DFT-PBEsol gives a (110)-oriented slab of Al4CuCoRu2 (thickness ~8 Å, Ni replacing the outermost Al atoms) a mean distance to the nearest neighbour of 2.426 Å, a height between the outermost atoms of 6.205 Å and a distance from a replaced site to the nearest atom of the rest of the film of 2.359 Å.
DFT-HSE06 predicts that a (1 1 0)-oriented surface of tetragonal TaHfVC3 (space group I4mm) (4.4 Å thick) has a density of states within about 0.2 eV of the Fermi level of 0.312 states/eV per atom.